## an adatom of Ag on free-standing monolayer 2H-WS2
rev-vdW-DF2 results
preferred charge state when the Fermi level lies at the middle of the band gap: 0.00 e

## O adsorbed on free-standing single-layer GaTe
rev-vdW-DF2 results
preferred charge state when the Fermi level lies at the middle of the band gap: 0.00 e

## O_ad on free-standing ML 2H-WTe2
HSE06 results
preferred charge state when the Fermi level lies at the middle of the band gap: 0.00 e
only stable defect charge: 0.00 e

## interstitial atom of C sitting inside the free-standing InSe monolayer
HSE06 results
preferred charge state when the Fermi level lies at the middle of the band gap: 0.00 e
highest stable charge state: 1 e
smallest stable q (signed): -1 e

## Ni substitutional at the Pt site of freestanding single-layer 1T-PtS2
HSE06 results
preferred charge state when the Fermi level lies at the middle of the band gap: 0.00 e
highest stable charge state: 0.00 e
smallest stable q (signed): -1 e

## P substitutional at the Se site of freestanding single-layer 1T-SnSe2
dielectric-dependent range-separated hybrid r2SCAN results
preferred charge state when the Fermi level lies at the middle of the band gap: 1 e
highest stable charge state: 1 e
smallest stable q (signed): -1 e

## Se adatom on freestanding monolayer 1T-PtSe2
HSE06 results
preferred charge state when the Fermi level lies at the middle of the band gap: 0.00 e
only stable defect charge: 0.00 e

## Ti on P's site in free-standing monolayer phosphorene
dielectric-dependent range-separated hybrid r2SCAN results
remark: a charge is only barely stable
preferred charge state when the Fermi level lies at the middle of the band gap: 0.00 e
highest stable charge state: 1 e
smallest stable q (signed): -1 e

## Sn_ad on free-standing ML 2H-MoTe2
rev-vdW-DF2 results
preferred charge state when the Fermi level lies at the middle of the band gap: 0.00 e

## an adatom of K on free-standing monolayer 2H-MoS2
dielectric-dependent range-separated hybrid r2SCAN results
preferred charge state when the Fermi level lies at the middle of the band gap: 1 e
highest stable charge state: 1 e
smallest stable q (signed): 0.00 e

## S_ads on free-standing monolayer puckered SnS
dielectric-dependent range-separated hybrid r2SCAN results
preferred charge state when the Fermi level lies at the middle of the band gap: 0.00 e
highest stable charge state: 2 e
smallest stable q (signed): -2 e

## free-standing 2H-WSe2 monolayer with Pd at the Se site
HSE06 results
remark: a charge is only barely stable
preferred charge state when the Fermi level lies at the middle of the band gap: 0.00 e
highest stable charge state: 0.00 e
smallest stable q (signed): -1 e